Calculated properties

Within r2SCAN+rVV10, the band of the antisymmetric N-C stretch of CH3 bonded to N (mixed with the rock of CH3 bonded to N; the lower in wavenumber of 2 such; 2 modes per cell) at the reacting site after the step Ti(NMe2)4 → Ti(NMe2)3* + NMe2* on Ru(0001), with a quarter layer of O in hcp hollows (2×2) (1.0 nm² cell) (remark: the product may have lower forms) is found to have a mean length of the stretching bonds of 1.465 Å, a Cartesian force constant between the bond's two atoms (along the bond) of 18.1 eV/Å² and a share of the named motion in the band of 46 %.

Rhenium at the silicon position in α-quartz silica (space group P3_221) (charge +1, spin 1, about C2 symmetry, nucleus: O with 1 Si at 1.66 Å and 1 Re at 1.82 Å, 1.82 Å from the atom with the most spin, mean of 2 alike) was studied in HSE06, where its principal ¹⁷O hyperfine value (smallest in size) equals 6.80 MHz, its principal ¹⁷O hyperfine value (middle in size) equals -7.70 MHz, its principal ¹⁷O hyperfine value (largest in size) equals -12.6 MHz and its core-polarization part of the isotropic ¹⁷O hyperfine coupling equals 7.43 MHz.

Within HSE06, zinc at the gallium position paired with lithium at the gallium position in wurtzite gallium nitride (charge -1, spin 1, about Cs symmetry) is found to have a net spin on all the Ga atoms of -0.03 electrons, a net spin on all the Li atoms of 0.07 electrons, a net spin on all the N atoms of 1.95 electrons and a net spin on all the Zn atoms of 0.02 electrons.

A vacancy on the magnesium sublattice paired with titanium at the magnesium position in rock-salt magnesium oxide (charge -1, spin 1/2, about Cs symmetry, nucleus: O with 1 Ti at 2.00 Å and 4 Mg at 2.00 to 2.11 Å, 2.0 Å from the atom with the most spin) was studied in DD-PBE0 on HSE06 geometries, where its isotropic ¹⁷O hyperfine coupling a equals 1.93 MHz, its axial ¹⁷O hyperfine coupling b (A∥ = a + 2b) equals -3.80 MHz, its quadrupole coupling eQVzz/h of ¹⁷O equals 1.28 MHz and its net spin on the atom (in its Voronoi cell) equals 0.021 electrons.

Within r2SCAN on HSE06 geometries, Ta on Hf's site next to interstitial O in HfZrO4 (space group Pc) (polar orthorhombic phase, Hf and Zr in alternate (001) planes, charge -2, spin 1/2, about C1 symmetry, nucleus: O with 2 Zr at 2.07 to 2.17 Å, 1 Hf at 2.08 Å and 1 Ta at 2.65 Å, 2.65 Å from the atom with the most spin) (remark: in a test radical the isotropic part was over 25% off the all-electron value) is found to have an isotropic ¹⁷O hyperfine coupling a of -5.04 MHz and an axial ¹⁷O hyperfine coupling b (A∥ = a + 2b) of -0.57 MHz.

a near-interface N dangling bond back-bonded to three Ga atoms in Al2SiO5/GaN(0001) (1.1 Å into the GaN from interface 2, the N face, (000-1), of GaN against Al2SiO5, total charge 0, reaction: N• + H2 → N-H + H) was studied in RPBE (remark: one path at one site in one model; not checked against measurements), where its reaction energy from separated reactants to separated products equals 0.00 eV.

Within PBEsol on r2SCAN geometries, scandium diffusing by the vacancy mechanism in titanium disilicide (space group Fddd) (on Ti's site, paired with a vacancy of Ti, axes a < b < c) (remark: not checked against measurements) is found to have a solute-vacancy binding energy (positive if they attract) of 0.10 eV.

zinc-doped SiGe (F-43m) with a dopant concentration of 3.7×10²⁰ atoms/cm³ (1.56% of the germanium replaced) (ordered alloy, periodic array of neutral dopants, at the undoped r2SCAN lattice, no spin-orbit coupling) was studied in r2SCAN (remark: not checked against measurements), where its Fermi level below the valence band edge equals 0.242 eV and its Fermi level below the conduction band edge equals 0.885 eV.

Within HSE06, Ni on Y's site in cubic Y2O3 (space group Ia-3) (charge -2, spin 1/2, on the Y site with 6 O at a mean 2.28 Å, about C1 symmetry, nucleus: Ni with 3 O at 2.01 to 2.06 Å, part of the defect and with the most spin) (remark: transition-metal guests' couplings missed their lab check; the orbital term is left out, and may be large) is found to have an axial ⁶¹Ni hyperfine coupling b (A∥ = a + 2b) of 73.5 MHz.

Within ωB97M-V/SMD//B3LYP-D4 with 12 explicit outer waters and a learned potential's vibrations, the aqueous conversion of [MoO(C4H4O6)(OH)(H2O)2] (octahedral, doublet, ligand bound by 1 alcohol O and 1 carboxyl O, protonated at alcohol O and carboxyl O) to [MoO(C4H4O6)(OH)(H2O)] (octahedral, doublet, ligand bound by 1 alcohol O, 1 alcohol OH and 1 carboxyl O, protonated at carboxyl O and coordinated alcohol O) (balanced by liquid water; ligand, in any protonation state: L-tartrate) (remark: not checked against measurements; unsure by about 10 kJ/mol) is found to have a standard Gibbs energy change at 25 °C of 6.0 kJ/mol.

A Ga atom (neighbours O at 1.85, 1.85 and 1.89 Å; H at 1.65 Å; nearest metal In at 3.33 Å; 1.65 Å from the defect) at an O vacancy with one H 3.7 Å away (charge -1; as H on metal; the missing O was bonded to 2 In and 1 Ga; the metals nearest to the vacant site are In at 2.0 Å, In at 2.0 Å, In at 3.4 Å, In at 3.4 Å and In at 3.5 Å) in a-In-Ga-O (cation ratio In:Ga = 3:1) was studied in r2SCAN ΔSCF (remark: not checked against measurements; a learned potential made the glass; metals trap two of the electrons, and in HSE06 such forms are almost never as stable as charge +1; without the cell's charged background, about 0.2 eV higher per unit of positive charge), where its core-level Ga 2p binding-energy shift (relative to its element's mean in the defect-free film) equals -0.01 eV.

Within r2SCAN, an O atom (bonded to 3 Ga; 3.12 Å from the defect) at interstitial H (charge -1; as a hydroxyl; nearest metals Ga at 2.4 Å, Ga at 2.5 Å, Zn at 2.8 Å, Ga at 2.9 Å and Ga at 3.0 Å) in a-Ga-Zn-O (cation ratio Ga:Zn = 5:1) (remark: such values missed their lab check; a learned potential made the glass; metals trap two of the electrons; includes a lasting rearrangement of the glass) is found to have a quadrupole coupling C_Q of ¹⁷O of 6.13 MHz and a field-gradient asymmetry η of 0.57.

Within r2SCAN, an added O atom (bonded to 1 Al at 1.86 Å and 3 Mo at 2.08 to 2.19 Å; 1.1 Å outside the electrode's outer plane) at interstitial O (1.1 Å outside the electrode's outer plane) in a stack of amorphous Al2O3 between Mo(110) electrodes with 6.2 more O per nm² (remark: one small model of the interface; the stack has a lower, rebuilt form) is found to have a Bader charge of O (ground state) of -1.34 e.

Within rev-vdW-DF2, (CH3)3CNH2 coadsorbed with EtCp on Rh(111) (EtCp preadsorbed at 1.9 nm⁻²) (1.57 nm² cell) (remark: this method missed its lab check on clean surfaces) is found to have an adsorption energy (negative if bound) of -1.16 eV.

Within DD-PBE0 on HSE06 geometries, Si on Al's site next to Zn on Al's site in α-Al2O3 (space group R-3c) (charge +1, spin 1/2, about C1 symmetry, nucleus: Si with 6 O at 1.73 to 1.88 Å, part of the defect, 3.23 Å from the atom with the most spin) (remark: the isotropic part lacks core polarization) is found to have an isotropic ²⁹Si hyperfine coupling a of 1.50 MHz and an axial ²⁹Si hyperfine coupling b (A∥ = a + 2b) of -0.18 MHz.

Within HSE06, C on Ga's site near the interface of Si3N4 on the polar faces of GaN (5.7 Å into the GaN from interface 1, the Ga face, (0001), of GaN against Si3N4) (remark: one site in one model; shallow levels aren't counted) is found to have a stable charge across the gap of GaN of 1 e.

Within r2SCAN, the recoil ejection of MoN from the surface of N/Mo(110) at a coverage of 4.8 atoms/nm² (kick along the outward normal to the group MoN as a whole with ligands that it shared with its neighbours, which has 10 Mo-Mo, 1 Mo-N and 2 N-Mo bonds to the surface and whose Mo lies 0.94 Å below the highest atom, 0.84 nm² cell at 0 K) is found to have a mean Bader charge of the Mo bonded to it (before the kick) of 0.23 e and a mean Bader charge of the N bonded to it (before the kick) of -1.20 e.

a single Sn adatom at an A step (with a square microfacet) of Hf(0001) was studied in RPBE (remark: the same calculation in r2SCAN+rVV10 missed its lab check on metal adatoms; the slab's magnetism may be an artefact), where its adsorption energy at the step's foot, from the free atom (negative if bound) equals -4.194 eV.

Within HSE06, cadmium at the silicon position in β-silicon nitride (charge -1, spin 1/2, about Cs symmetry, nucleus: N with 2 Si at 1.73 Å and 1 Cd at 2.14 Å, with the most spin) is found to have a net p spin on the atom (in its PAW sphere) of 0.495 electrons.

Within HSE06, diffusion of the Ge interstitial or interstitialcy along the Σ5 (001) twist grain boundary in diamond-cubic Si (charge 0) (remark: not checked against measurements) is found to have a migration barrier (along [310]) of 1.67 eV, a migration barrier (along [-130]) of 1.72 eV, a migration barrier in the easiest direction minus the bulk's of 0.98 eV and a migration barrier in the easiest direction minus the bulk's, plus the segregation energy of -0.76 eV.

Carbon on the silicon site paired with boron at the silicon position in 4H-silicon carbide (4H polytype, charge 0, spin 1/2, on the quasi-cubic site of Si and the quasi-cubic site of Si, about C1 symmetry) was studied in r2SCAN on HSE06 geometries, where its net spin on all the B atoms equals 0.02 electrons, its net spin on all the C atoms equals 0.93 electrons and its net spin on all the Si atoms equals 0.06 electrons.

Within B2GP-PLYP-D3(BJ)//ωB97X-D3(BJ), gaseous AlH(AsH3) (name: (arsine)hydridoaluminium) (remark: not checked against measurements; the neutral has a lower form; this method's vertical and adiabatic electronic energies are in an impossible order, so at least one is poor) is found to have an adiabatic electron affinity (the anion is rearranged) of 2.14 eV.

Within HSE06 ΔSCF on r2SCAN geometries, a Zn atom (with a share of the trapped electrons; neighbours O at 1.99, 1.99 and 2.02 Å; nearest metal Zn at 2.43 Å; 1.76 Å from the defect) at an O vacancy holding one H (charge -1; as H on metal; the missing O was bonded to 4 Zn; nearest metals Zn at 1.8 Å, Zn at 1.8 Å, Zn at 2.0 Å, Zn at 2.2 Å and Ga at 3.1 Å) in a-Ga-Zn-O (cation ratio Ga:Zn = 1:2) (remark: not checked against measurements; a learned potential made the glass; it may ionize in a larger cell; metals trap two of the electrons, and in HSE06 such forms are almost never as stable as charge +1; without the cell's charged background, about 0.2 eV higher per unit of positive charge) is found to have a core-level Zn 2p binding-energy shift (relative to its element's mean in the defect-free film) of -0.67 eV.

An O atom (neighbours Zn at 1.86 Å (which has 4 O), In at 2.09 Å (5 O), In at 2.09 Å (6 O)) in a-In-Zn-O (cation ratio In:Zn = 2:1) (defect-free, quenched sample 6, 1 eV broadening, energy scale calibrated to ZnO's measured peak) was studied in LAK with a full core hole on r2SCAN geometries (remark: not checked against measurements; a learned potential made the glass), where its peak cross-section of the O K-edge absorption (1st of 4 peaks) equals 0.93 Mb, its peak cross-section of the O K-edge absorption (2nd of 4 peaks) equals 0.53 Mb, its peak cross-section of the O K-edge absorption (3rd of 4 peaks) equals 0.57 Mb and its peak cross-section of the O K-edge absorption (4th of 4 peaks) equals 0.40 Mb.

The undissociated screw dislocation in indium phosphide (space group F-43m) (Burgers vector 1/2⟨110⟩, line along ⟨110⟩, lowest core structure found, dipole array with cores 20 Å apart) was studied in r2SCAN (remark: not checked against measurements), where its prelogarithmic elastic factor equals 0.277 eV/Å and its excess volume per unit length equals 2.3 Å³/Å.

Nickel at the titanium position in anatase (titanium dioxide) (charge +1, spin 1/2, about Cs symmetry, nucleus: Ti with 6 O at 1.93 to 1.98 Å, 5.55 Å from the atom with the most spin) was studied in DD-PBE0 on HSE06 geometries (remark: a lower, rearranged state exists), where its net spin on the atom (in its Voronoi cell) equals -0.002 electrons.

the gas-phase ion-pair formation e⁻ + SeMe(NEt2) → SeMe⁻ + NEt2⁺ (rearranged) + e⁻ was studied in r2SCAN-D4//ωB97X-D3(BJ) (remark: not checked against measurements), where its thermochemical threshold energy at 0 K equals 5.38 eV.

Within LC-ωPBE-D3(BJ)/SMD//B3LYP-D4, the aqueous cleavage of the Ta-O bond of TaO(OH)2-OTaO(OH)2 (a cluster model of Ta2O5) by HF2⁻ (4 further explicit waters, etchant at 1 mol/L, a path on which the metal first binds the new group) (remark: this method missed its lab check; the change with temperature is unreliable; the metal has fewer neighbors than in many solids, so may react far more easily than its film; the metal may hold too few waters; ωB97M-V's barriers on metals are below measured ones; forms with a further bridge, which can be much lower, were left out) is found to have a log10 of the Eyring rate per bond in s⁻¹ (80 °C, 1 mol/L of etchant) of 4.2.

Within optB86b-vdW on r2SCAN geometries, manganese at the boron position in zirconium diboride (space group P6/mmm) (rich limits set by the pure elements or spontaneous vacancies, ignoring other compounds) (remark: not checked against measurements; may not be converged with the cell's size) is found to have a solution energy (Zr-rich, Mn from bulk Mn) of 3.21 eV and a solution energy (B-rich, Mn from bulk Mn) of 4.79 eV.

Bi on Ti's site in Pb2ZrTiO6 (space group R3m) was studied in r2SCAN, where its unpaired electrons (charge 0) equals 1 and its unpaired electrons (charge -1) equals 0.0.

Within r2SCAN with HSE06 band edges, bromine at the oxygen position in YAG (YAG) (space group Ia-3d) (remark: an unsure finite-size correction; the carriers may be the host's own; a charge may not be stable; the host's gap may be too narrow; this method missed its lab check) is found to have a transition level above valence band (+4/+2) of 0.45 eV and a transition level below conduction band (+4/+2) of 5.80 eV.

the elementary step Co(CO)4* ⟶ Co(CO)3* + CO* on CoSi2(111) (Si termination) precovered with 3.6 CO/nm² (1.12 nm² cell) was studied in optB88-vdW//rev-vdW-DF2 (remark: the same calculation in rev-vdW-DF2 missed its lab check on clean surfaces' barriers; the barrier may be far too high, as the top wasn't joined to the reactant; no saddle, as the path falls straight to the products), where its energy of the proposed path's top above the adsorbed reactant equals 0.38 eV and its energy of the proposed path's top relative to the gas-phase reactant equals -1.33 eV.